According to r²SCAN, BaNi<sub>5</sub>Ge<sub>2</sub> (#71) has a unscreened plasma energy of free electrons of 3.37 eV, a least unscreened plasma energy over polarisations of 2.90 eV, a lowest plasmon of 12.85 eV, a plasmonic quality −ε1/ε2 at 633 nm of 0.36, a sunlight absorbed by an opaque piece of 40 % and a daylight through a 10 nm film of 29 %. According to r2SCAN+rVV10, ZrPTe (#129) has a unscreened plasma energy of free electrons of 4.22 eV, a least unscreened plasma energy over polarisations of 1.09 eV, a lowest plasmon of 18.15 eV, a sunlight absorbed by an opaque piece of 56 %, a daylight through a 10 nm film of 38 % and a width of hyperbolic range of 0.68 eV. At the r²SCAN level, La<sub>2</sub>PtAu<sub>3</sub>Ge<sub>4</sub> (#115) shows a unscreened plasma energy of free electrons of 4.40 eV, a least unscreened plasma energy over polarisations of 3.48 eV, a lowest plasmon of 13.13 eV, a plasmonic quality −ε1/ε2 at 633 nm of 0.08, a sunlight absorbed by an opaque piece of 42 % and a daylight through a 10 nm film of 26 %. At the r²SCAN level, MnP-type cobalt arsenide shows a unscreened plasma energy of free electrons of 3.85 eV, a least unscreened plasma energy over polarisations of 3.35 eV, a lowest plasmon of 21.79 eV, a sunlight absorbed by an opaque piece of 49 %, a daylight through a 10 nm film of 29 % and a width of hyperbolic range of 0.00 eV. According to r²SCAN, MoPdPt (#62) has a unscreened plasma energy of free electrons of 5.36 eV, a least unscreened plasma energy over polarisations of 3.78 eV, a sunlight absorbed by an opaque piece of 35 %, a daylight through a 10 nm film of 11 %, a width of hyperbolic range of 0.00 eV and a mean interband ε2 from 800 to 2500 nm of 47. According to r²SCAN, Mg2NiCu4Zn (P4/mmm) has a unscreened plasma energy of free electrons of 6.80 eV, a lowest plasmon of 11.38 eV, a plasmonic quality −ε1/ε2 at 633 nm of 1.2, a sunlight absorbed by an opaque piece of 25 %, a daylight through a 10 nm film of 33 % and a width of hyperbolic range of 0.00 eV. According to r²SCAN, Ni<sub>7</sub>AlSb<sub>2</sub>P<sub>2</sub> (#139) has a unscreened plasma energy of free electrons of 4.39 eV, a least unscreened plasma energy over polarisations of 2.25 eV, a lowest plasmon of 18.56 eV, a plasmonic quality −ε1/ε2 at 633 nm of 0.56, a sunlight absorbed by an opaque piece of 34 % and a daylight through a 10 nm film of 23 %. According to r²SCAN, Hf<sub>2</sub>ZrGaN (#63) has a unscreened plasma energy of free electrons of 4.12 eV, a least unscreened plasma energy over polarisations of 2.39 eV, a lowest plasmon of 16.62 eV, a sunlight absorbed by an opaque piece of 48 %, a daylight through a 10 nm film of 28 % and a width of hyperbolic range of 0.00 eV. According to r²SCAN, MgHf2Cu6 (P6/mmm) has a unscreened plasma energy of free electrons of 4.80 eV, a least unscreened plasma energy over polarisations of 4.13 eV, a lowest plasmon of 14.03 eV, a plasmonic quality −ε1/ε2 at 633 nm of 0.89, a sunlight absorbed by an opaque piece of 32 % and a daylight through a 10 nm film of 34 %. According to r²SCAN, Sr<sub>3</sub>Ir<sub>2</sub>Sn<sub>4</sub> (#12) has a unscreened plasma energy of free electrons of 2.79 eV, a least unscreened plasma energy over polarisations of 2.15 eV, a lowest plasmon of 11.89 eV, a sunlight absorbed by an opaque piece of 52 %, a daylight through a 10 nm film of 33 % and a width of hyperbolic range of 0.00 eV. At the r²SCAN level, Ca2Ir4CuGe3 (P-4m2) shows a unscreened plasma energy of free electrons of 3.23 eV, a least unscreened plasma energy over polarisations of 2.34 eV, a lowest plasmon of 15.70 eV, a plasmonic quality −ε1/ε2 at 633 nm of 0.06, a sunlight absorbed by an opaque piece of 43 % and a daylight through a 10 nm film of 23 %. According to r²SCAN, TiNiRhGa (#119) has a unscreened plasma energy of free electrons of 2.09 eV, a least unscreened plasma energy over polarisations of 1.64 eV, a lowest plasmon of 15.31 eV, a sunlight absorbed by an opaque piece of 45 %, a daylight through a 10 nm film of 15 % and a width of hyperbolic range of 0.00 eV. According to r²SCAN, Y<sub>2</sub>Ir<sub>4</sub>GaGe<sub>3</sub> (#115) has a unscreened plasma energy of free electrons of 3.94 eV, a least unscreened plasma energy over polarisations of 2.88 eV, a lowest plasmon of 19.00 eV, a plasmonic quality −ε1/ε2 at 633 nm of 0.03, a sunlight absorbed by an opaque piece of 45 % and a daylight through a 10 nm film of 27 %. At the r²SCAN level, Zr<sub>2</sub>RhGe<sub>2</sub> (#12) shows a unscreened plasma energy of free electrons of 2.90 eV, a least unscreened plasma energy over polarisations of 2.58 eV, a lowest plasmon of 18.33 eV, a sunlight absorbed by an opaque piece of 48 %, a daylight through a 10 nm film of 23 % and a width of hyperbolic range of 0.00 eV. At the r²SCAN level, MoNi<sub>6</sub>Zn (#123) shows a unscreened plasma energy of free electrons of 2.17 eV, a least unscreened plasma energy over polarisations of 2.04 eV, a lowest plasmon of 11.32 eV, a plasmonic quality −ε1/ε2 at 633 nm of 0.26, a sunlight absorbed by an opaque piece of 32 % and a daylight through a 10 nm film of 11 %. At the r²SCAN level, YHg (Pm-3m) shows a unscreened plasma energy of free electrons of 4.86 eV, a lowest plasmon of 7.22 eV, a sunlight absorbed by an opaque piece of 46 %, a daylight through a 10 nm film of 27 % and a mean interband ε2 from 800 to 2500 nm of 13. At the r2SCAN+U level, BaYMn<sub>2</sub>O<sub>5</sub> (#123) shows a unscreened plasma energy of free electrons of 2.67 eV, a least unscreened plasma energy over polarisations of 0.03 eV, a lowest plasmon of 1.49 eV, an interband onset of 3.24 eV, a width of clear window above plasmon of 1.75 eV and a sunlight absorbed by an opaque piece of 73 %. According to r²SCAN, Nb<sub>3</sub>MoCo<sub>2</sub> (#42) has a unscreened plasma energy of free electrons of 3.35 eV, a least unscreened plasma energy over polarisations of 3.19 eV, a lowest plasmon of 10.43 eV, a plasmonic quality −ε1/ε2 at 633 nm of 0.13, a sunlight absorbed by an opaque piece of 35 % and a daylight through a 10 nm film of 14 %. According to r²SCAN, TiCo<sub>2</sub>Zn (#225) has a unscreened plasma energy of free electrons of 3.57 eV, a lowest plasmon of 15.53 eV, a sunlight absorbed by an opaque piece of 44 %, a daylight through a 10 nm film of 19 % and a mean interband ε2 from 800 to 2500 nm of 28. At the r²SCAN level, Zr<sub>6</sub>GaSn<sub>2</sub> (#189) shows a unscreened plasma energy of free electrons of 2.79 eV, a least unscreened plasma energy over polarisations of 1.88 eV, a lowest plasmon of 16.25 eV, a plasmonic quality −ε1/ε2 at 633 nm of 0.26, a sunlight absorbed by an opaque piece of 47 % and a daylight through a 10 nm film of 35 %. According to r²SCAN, Sr<sub>3</sub>Zn<sub>2</sub>Al<sub>4</sub> (#187) has a unscreened plasma energy of free electrons of 3.55 eV, a least unscreened plasma energy over polarisations of 3.30 eV, a lowest plasmon of 11.53 eV, a plasmonic quality −ε1/ε2 at 633 nm of 0.25, a sunlight absorbed by an opaque piece of 41 % and a daylight through a 10 nm film of 36 %. At the r²SCAN level, Mg<sub>2</sub>Cu<sub>5</sub>Zn (#123) shows a unscreened plasma energy of free electrons of 8.56 eV, a least unscreened plasma energy over polarisations of 8.48 eV, a lowest plasmon of 13.24 eV, a plasmonic quality −ε1/ε2 at 633 nm of 7.1, a sunlight absorbed by an opaque piece of 17 % and a daylight through a 10 nm film of 60 %. According to r²SCAN, Mn<sub>2</sub>RuSi (#216) has a unscreened plasma energy of free electrons of 2.41 eV, a lowest plasmon of 20.24 eV, a sunlight absorbed by an opaque piece of 46 %, a daylight through a 10 nm film of 20 % and a mean interband ε2 from 800 to 2500 nm of 35. At the r²SCAN level, Au<sub>3</sub>In<sub>2</sub>Sn<sub>2</sub> (#12) shows a unscreened plasma energy of free electrons of 6.22 eV, a least unscreened plasma energy over polarisations of 5.99 eV, a lowest plasmon of 10.93 eV, a plasmonic quality −ε1/ε2 at 633 nm of 1.1, a sunlight absorbed by an opaque piece of 22 % and a daylight through a 10 nm film of 19 %.